Simulation summary

BaMgTeSe (#6) | HSE (remark: doubtful: it includes the strain energy of another functional's geometry) | mixing enthalpy with respect to R3m BaMgTe<sub>2</sub> and R3m BaMgSe<sub>2</sub>: 28.57 meV per atom